## MgBeZn2Te4 (P3m1)
DFT-r2SCAN results
me*: 0.17 m₀

## CsLi2Sb (R-3m)
AM05 results
me*: 0.23 m₀

## ordered Ba0.75Sr0.25CaSn (Pm)
DFT-r2SCAN results
me*: 0.27 m₀

## ordered GeS1.5Se0.5 (Cm)
DFT (LDA) results
me*: 0.43 m₀

## Ba4SeTe3 (Pmmm)
r²SCAN+D4 results
remark: doubtful
me*: 0.39 m₀

## ordered Ba0.5Sr0.25Ca0.25Te (Cmmm)
DFT-r2SCAN results
remark: doubtful
me*: 0.38 m₀

## Rb2AsOF5 (I4mm)
vdW-DF2 results
me*: 0.94 m₀

## NaInTe2 (P-4m2)
DFT-r2SCAN results
me*: 0.17 m₀